{"compound": "rearranged F-bearing amorphous HfO₂ surface at an adsorbed HF coverage of 5.0 nm⁻²", "system": "surface area of 1.20 nm² per cell", "method": "r²SCAN+rVV10", "remark": "a rebuilt layer, which a real surface needn't reach; from a provisional projection; one patch of a glass that a learned potential made", "arithmetic mean of the F-Hf ICOHP over added F atoms bonded to 1 Hf [eV]": -7.02, "ICOBI bond index of the F–Hf bonds, averaged over added F with Hf coordination number 1": 0.81}
{"compound": "hydroxylated α-Al2O3(0001), with 15.3 bridging OH per nm²", "system": "ordered monolayer of the aminosilane C16H34F3NSi (O-H* + R-SiMe2(NMe2) → O-SiMe2R* + HNMe2, R = 12,12,12-trifluorododecyl), 3.41 molecules per nm², 2 per cell", "method": "r²SCAN+rVV10 on rev-vdW-DF2 geometries", "remark": "this kind of calculation missed its lab check; such changes were mostly too negative", "work function change upon coating (vacuum level shift, no band bending) [eV]": 2.22}